Simulation summary

formula	system	functional	remark	result
gas-phase reaction InH2(NEt2) → InH2(NHEt) + C2H4	-	ωB97M(2)//PBE0-D3(BJ)	not checked against measurements	activation enthalpy at 298 K (one step) 275.8 kJ/mol
gas-phase reaction BCl2(OiPr) → BHCl2 + Me2CO	-	CCSD(T)//PBE0-D3(BJ)	not checked against measurements	activation enthalpy at 298 K (one step) 216.6 kJ/mol
the gas-phase reaction CoCp(CO) + HOSiH2OSiH2OH → CoH(OSiH2OSiH2OH)Cp(CO)	second reactant: a molecular model of a pair of neighbouring silanols; surface modeled: silica	PBE0-D3(BJ)//ωB97X-D3(BJ)	not checked against measurements; a proton relay through the neighboring OH wasn't searched, and can be far lower	activation enthalpy at 298 K (from separated reactants, triplet path) 111.1 kJ/mol
gas-phase reaction InH2I → InH + HI	-	ωB97M(2)//PBE0-D3(BJ)	not checked against measurements	activation enthalpy at 298 K (one step) 183.4 kJ/mol
gas-phase reaction CoCp(chd) + NH3 → Co(NH2)(chd) + CpH	chd: 1,3-cyclohexadiene	ωB97M(2)//PBE0-D3(BJ)	not checked against measurements; the saddle lies below the separated products; far from the other functionals; the products need a change of spin; the barrier from the reactants' complex may be much higher	activation enthalpy at 298 K (one step, from separated reactants) 280.2 kJ/mol
gas-phase reaction AlH2(OMe) → AlH + MeOH	-	CCSD(T)//PBE0-D3(BJ)	not checked against measurements	activation enthalpy at 298 K (one step) 296.1 kJ/mol
gas-phase reaction Sn(iPr)Cl3 → SnHCl3 + propene	-	ωB97M-V//PBE0-D3(BJ)	not checked against measurements	activation enthalpy at 298 K (one step) 315.2 kJ/mol; Gibbs energy of activation at 298 K and 1 bar (one step) 316 kJ/mol; Gibbs energy of activation at 500 K and 1 bar (one step) 316 kJ/mol; Gibbs energy of activation at 700 K and 1 bar (one step) 316 kJ/mol
gas-phase reaction AsH2(OH) → AsH + H2O	-	ωB97M-V//PBE0-D3(BJ)	not checked against measurements; the products need a change of spin	activation enthalpy at 298 K (one step) 217.9 kJ/mol; Gibbs energy of activation at 298 K and 1 bar (one step) 216 kJ/mol; Gibbs energy of activation at 500 K and 1 bar (one step) 215 kJ/mol; Gibbs energy of activation at 700 K and 1 bar (one step) 215 kJ/mol